WReTe4 (space group P-6m2), at 1.5 GPa; r2SCAN+rVV10; D(E) averaged from about 0.2 eV below to about 0.2 eV above E$_F$: 0.505 states/eV per atom
WC-type zirconium monotelluride; r2SCAN (remark: doubtful); D(E) averaged from about 0.2 eV below to about 0.2 eV above E$_F$: 0.145 states/eV per atom
lutetium nickel silicide (Lu$_2$NiSi$_3$) (space group P$\bar{6}$m2); PW91; D(E) averaged from about 0.2 eV below to about 0.2 eV above E$_F$: 0.694 states/eV per atom
tungsten telluride (WTe$_2$), 2D sheet; PBEsol; D(E) averaged from about 0.2 eV below to about 0.2 eV above E$_F$: 0.167 states/eV per atom